TASK run on substitutional Al on an In site with added H near the amorphous Al2O3/amorphous In3GaZn2O8 interface, 6.6 Å deep in a-In3GaZn2O8, measured from interface 1 (remark: one site in one model; one charge is only metastable; the glass itself may hold the carrier; includes a wider rearrangement of the stack; the same calculation in HSE06 missed its lab check) finished: (+3/+1) charge transition level above the a-In3GaZn2O8 VBM = -0.62 eV
HISS run on near-interfacial O_i defect in an a-HfO2/a-In3GaZn2O8 stack, 1.8 Å into the amorphous In3GaZn2O8 from interface 1, bonded to 1 Hf + 1 O at charge +2, bonded to 1 Hf + 2 Zn at charge -2 (remark: one site in one model; its depth differs with its charge; the same calculation in HSE06 missed its lab check) finished: (0/-2) charge transition level above the a-In3GaZn2O8 VBM = 2.15 eV